HSE gives a (11-20)-oriented surface of AlNV2 [No. 166] (film 5.7 angstroms in thickness) (remark: doubtful: it includes the strain energy of another functional's geometry) a surface formation energy of 2.23 J/m². r²SCAN predicts that the (001) surface of HfPtPd2 [Cmcm] (6.9 Å film) has a surface formation energy of 1.73 J/m². DFT-LDA gives a (100)-oriented surface of SbZr2 [No. 139] (film 10.2 angstroms in thickness) (remark: doubtful: it includes the strain energy of another functional's geometry) a surface formation energy of 1.80 J/m². r2SCAN+SOC predicts that a (110)-oriented surface of NSZr4 [No. 109] (film 8.4 angstroms in thickness) (remark: doubtful: it includes the strain energy of another functional's geometry) has a surface formation energy of 1.88 J/m². GGA-PBEsol predicts that a (110)-oriented surface of Co2GaGe [No. 225] (film 8.1 angstroms in thickness) has a surface formation energy of 1.16 J/m². r2SCAN+rVV10 gives a (001)-oriented surface of NiSb2 (nickel diantimonide) [No. 205] (film 12.4 angstroms in thickness) a surface formation energy of 0.86 J/m². PET-MAD-S 1.6 (machine-learned potential) predicts that a (100)-oriented surface of Au3Sb2Sn [No. 139] (film 8.0 angstroms in thickness) has a surface formation energy of 0.56 J/m². GGA-PBEsol predicts that a (100)-oriented surface of TaTi [No. 129] (film 11.4 angstroms in thickness) has a surface formation energy of 2.20 J/m².